BaAu$_{5}$Si$_{2}$ (space group Pnma)
functional: r2SCAN meta-GGA
highest vibration at Γ, without the longitudinal shift: 351 cm⁻¹
lowest optical vibration: 21 cm⁻¹
frequency of Ba in step with its own copies: 78.6 cm⁻¹